Computed values

A Zn atom (bonded to 4 O; 3.92 Å from the defect) at an O vacancy (charge 0; the missing O was bonded to 2 In and 1 Ga; nearest metals Ga at 1.1 Å, In at 2.0 Å, In at 3.0 Å, Zn at 3.2 Å and In at 3.6 Å) in amorphous InGaZnO4 quenched at 270 K/ps was studied in DFT-r2SCAN (remark: not checked against measurements; a learned potential made the glass; includes a lasting rearrangement of the glass; with the core hole its sign may differ), where its initial-state Zn 1s binding energy relative to the average for zinc in the defect-free film equals -0.36 eV and its initial-state Zn 1s core-level shift (CLS) from the same atom's binding energy in the pristine structure equals -0.09 eV.